Calculated properties

Crystal	Space group	Functional	Magnetic moment [μB/atom]
Bi5Cu6Au(P2Se6)6	C2	r2SCAN+D4	0.00